Calculated properties

formula & symmetry & system & method & remark & g(E$_{F}$), electronic density of states per atom at the Fermi level [states/(eV atom)] \\
\hline
Nb & Im-3m & free-standing 3.99 nm thick (110) film, 17 atomic layers & PBEsol + non-self-consistent spin-orbit coupling on rescaled r²SCAN geometries & a lower magnetic state may have been missed & 1.42 \\